Simulation summary

crystal & space group & system & theory & remark & result \\
\hline
freestanding Hf0.5Zr0.5O2 membrane with (011) faces and 8 cation layers, derived from the polar oIII polymorph (Pca2_1) & - & polar axis c, Hf and Zr in alternate planes, with 1 × (OH⁻ added on the positive face and H⁺ added on the negative face) per 37 Å² cell & HSE06 on r²SCAN+rVV10 geometries & not checked against measurements & E_surf (mean of both faces, relative to the crystal and free H2O at 0 K) 1.08 J m-2; relative energy (references: bulk monoclinic P21/c and free H2O, 0 K) 382.1 meV per cation; energy of the parent bulk crystal relative to the bulk monoclinic (P21/c) phase 66.5 meV per cation \\
gas-phase reaction Te(OtBu)2 + NH3 → Te(NH2)(OtBu) + tBuOH & - & - & transition-state theory on ωB97M(2)//PBE0-D3(BJ) & not checked against measurements; the barrier from the reactants' complex may be much higher & log10(k_obs/s⁻¹) under pseudo-first-order conditions, 100 Pa co-reactant, 200 °C -8.5; log10(k_obs/s⁻¹) under pseudo-first-order conditions, 100 Pa co-reactant, 300 °C -6.6; log10(k_obs/s⁻¹) under pseudo-first-order conditions, 100 Pa co-reactant, 400 °C -5.2 \\
isolated Zr adatom on free-standing graphene containing a Stone-Wales defect & - & at the transition state for passing through & r²SCAN+rVV10 & the atom heals the defect & vertical distance from the sheet midplane 0.41 Å; Bader partial charge of zirconium 2.05 e; shortest Zr–C interatomic distance 2.03 Å; energy required to deform the sheet 8.65 eV \\
bare AlN(10-10) & - & surface Al atom (bonded to 3 N, and to Cl of the adsorbate; 0.1 Å below the adsorbate-free surface's top heavy atom) beside reacted SiCl4 (split into Cl3Si (on Al and N) and Cl (on Al)), coverage 1.08 per nm² & r²SCAN+rVV10 & other products may be lower & shortest Al-N bond distance 1.76 Å; length of the longest aluminum–nitrogen bond 1.87 Å; bond length between surface Al and adsorbate Cl 2.30 Å \\
a-InGaZnO4 (cooling rate 270 K/ps) & - & O atom (bonded to 3 In and 1 Zn at 2.06 to 2.19 Å), defect-free, quenched sample 3 & DFT-r2SCAN & such values missed their lab check; a learned potential made the glass & ¹⁷O quadrupolar coupling constant C_Q 3.30 MHz; asymmetry η_Q of the quadrupole coupling tensor 0.19 \\
Ir(cyclo[C(CH2)CHCHCHCH])* on Ir(211) & - & - & RPBE//rev-vdW-DF2 & the same calculation in rev-vdW-DF2 missed its lab check & E_form (ref. Ir(s), CH4(g), H2(g)) 5.99 eV \\
reaction ScCp2Cl(g) + 4 Al(CH3)3(g) → Al3Sc(s) + AlCl(g) + 22/5 CpH(g) + 49/5 H2(g) & - & - & rev-vdW-DF2 & this method missed its lab check, putting depositions too far uphill & reaction energy (electronic) 9.18 eV; reaction Gibbs energy at 200 °C with all gaseous species at partial pressures of 1 bar 3.02 eV; reaction Gibbs energy at 300 °C with all gaseous species at partial pressures of 1 bar 2.06 eV; reaction Gibbs energy at 400 °C with all gaseous species at partial pressures of 1 bar 1.10 eV \\
equilibrium in water between reactants [VO(O2)(OH)2]⁻ + H2O2 and products [VO(O2)2(H2O)]⁻ + H2O & - & ligand, in any protonation state: peroxide & ωB97M-V/SMD//B3LYP-D4 with no outer waters & not checked against measurements, and ωB97M-V/SMD's mean absolute error on binding constants is 8.1 log units & decimal logarithm of the equilibrium constant K at 25 °C 4.9; standard free energy of reaction (ΔG°_r, 25 °C) -27.8 kJ/mol \\
RuAl & Pm-3m & free-standing 1.9 nm thick (110) film, 9 atomic layers, with 7.9 H atoms/nm² adsorbed in an ordered layer on the top face, 300 K, current along [001] & RPBE on rescaled r²SCAN geometries & not checked against measurements; a slightly lower magnetic state may exist & G_ball/W 27.4 G₀/nm; area-specific ballistic conductance G_bal/A 1.10 ×10¹⁵ S/m²; specific ballistic conductance (G/A) divided by its bulk value 0.889; relative conductivity σ/σ_bulk (constant-τ approximation, same τ for both) 0.690 \\
MgCl2(10-14) surface & - & reaction Mg* + 2 Cl* + H(Me2amd)(g) → Mg vacancy + MgCl(Me2amd)(g) + HCl(g) (Me2amd = N,N'-dimethylacetamidinate) at a top Mg atom (originally bonded to 5 Cl), 1.56 nm² cell & RPBE//r²SCAN+rVV10 & r2SCAN+rVV10 missed its lab check on which materials etch & overall reaction energy per atom removed 2.19 eV \\
NO adsorbate on β-phase Si3N4(0001) with 6.0 F and 6.0 NH per nm² & - & coverage 0.67 per nm², intact & rev-vdW-DF2//r²SCAN+rVV10 & not checked against measurements & E_ads (negative for stable adsorption) -0.18 eV \\
gas-phase ion-pair formation e⁻ + SnH2(NMe2) → SnH(NMe2)⁺ + H⁻ + e⁻ & - & - & CCSD(T)//ωB97X-D3(BJ) & not checked against measurements & thermochemical reaction threshold ΔE(0 K) 8.56 eV \\
heavily doped β-Ga2O3 (C2/m) in which F occupies 1.67% of the O positions (N_F = 9.5×10²⁰ cm⁻³) & - & periodic array of neutral dopants, site beside 3 Ga (1 of them tetrahedral), at the undoped r2SCAN lattice, site symmetry m, no spin-orbit coupling & TASK on r²SCAN geometries & the same calculation in HSE06 missed its lab check; another form is close in energy, and other methods may prefer it & rigid-band blue shift of the absorption edge of the undoped host at the same electron density 0.982 eV; electron optical mass (pristine host, rigid-band model, same carrier concentration) 0.438 m_e; ħω_p (unscreened, undoped host in the RBA, equal electron density) 1.73 eV \\
hydroxylated α-Al2O3(0001) (15.3 bridging OH per nm²) with adsorbed SnF4 & - & coverage 0.73 per nm², reacted: split into SnOHF3 (with OH from the surface, on O) and F (on Al), 1 Sn-F bond opened & HSE06-D3//r²SCAN+rVV10 & not checked against measurements; other products may be lower & adsorption energy of the reacted state relative to the gas-phase molecule (negative if exothermic) -2.42 eV \\
Cd-substituted polar orthorhombic ZrO2 with Cd on 6.25% of cation sites and 3.12% of the O sites vacant to compensate it & - & stress-free, one quasi-random Zr30Cd2O62 cell, uniform polarization reversal through the tetragonal structure & DFT-PBEsol & not checked against measurements & polarization switching barrier 30.9 meV per formula unit; end-point energy difference of the switching path (final minus initial) at fixed dopant arrangement 22.6 meV per formula unit; c-axis spontaneous polarization, half the polarization change on switching 45.6 μC/cm2 \\
2H-MoS2 & P63/mmc & point defect Cr_i & DFT-HSE06 & a lower state may be missing; less sure for a partly filled d or f shell; this method missed its lab check & transition level ε(+1/+2) measured from the VBM 0.32 eV; transition level ε(+1/+2) measured down from the CBM 1.13 eV \\
clean (110) surface of molybdenum & - & reaction Si(nBu)(OH)3 → Si(nBu)(OH)2* + OH* (Si(nBu)(OH)3 = butyltrihydroxysilane), 1.12 nm² cell & RPBE//r²SCAN+rVV10 & not checked against measurements & reaction energy from the separated reactants to the adsorbed products, with the surface annealed -0.53 eV \\
Mg in place of one Si atom 4.4 Å below the Si-terminated C54-TiSi2(111) surface & - & axes a < b < c & RPBE on rescaled rev-vdW-DF2 geometries & the same calculation in rev-vdW-DF2 missed its lab check on pure metals; the clean surface is partly reconstructed & Mg_Si defect formation energy with chemical potentials from solid Mg and solid Si 1.35 eV \\
isolated neutral Se–La atom pair & - & lowest electronic state found, positive if the La end is positive & scalar-relativistic r²SCAN & - & dipole moment with the atoms 1.3 Å apart 1.71 D; dipole moment with the atoms 1.4 Å apart 2.20 D; dipole moment with the atoms 1.5 Å apart 0.41 D; dipole moment with the atoms 1.6 Å apart -0.70 D; dipole moment with the atoms 1.8 Å apart 0.86 D; dipole moment with the atoms 2 Å apart 2.59 D \\
halite-type Ga0.75Sc0.25N with gadolinium replacing 16.7% of the host cations & - & stress-free, one quasi-random Ga28Sc12Gd8N48 cell & r²SCAN+rVV10 & - & average AIM (Bader) charge of Ga 1.63 e; average AIM (Bader) charge of Sc 1.92 e; average AIM (Bader) charge of Gd 1.91 e; average AIM (Bader) charge of N -1.75 e \\
BH2(a) → BH(a) + H(a) on the Rh(211) facet & - & - & rev-vdW-DF2 & not checked against measurements & ΔE_rxn (species adsorbed separately) -0.38 eV \\
wurtzite GaN & P63mc & Mo on Ga's site, net spin 0 μB at charge +3 and 1 μB at charge +2 & r²SCAN + one-dimensional multiphonon theory with HSE06 coupling & other routes probably dominate; the repulsion is overstated; such values missed their lab check badly, and real capture can be far faster & σ_p (direct multiphonon, 300 K, q = +2) 4.1e-22 cm² \\
bare Cu(111) & - & Hf atom (bonded to 4 O, and to 2 Cu of the surface) of intact adsorbed Hf(OMe)4, coverage 1.14 per nm² & r²SCAN on r²SCAN+rVV10 geometries & - & ground-state QTAIM charge of Hf 2.47 e; net Bader charge of the core-ionized hafnium atom, core-hole charge included 2.38 e; change in adsorbate Bader electron population from the ground state to the core-hole state (overestimates electron transfer) 0.81 \\
gaseous ZrOF2 & - & name: difluorooxozirconium & ωB97M-V//ωB97X-D3(BJ) & - & change in cation energy upon geometry optimization from the neutral structure -0.87 eV; E(anion, optimized) − E(anion, neutral geometry) -0.12 eV \\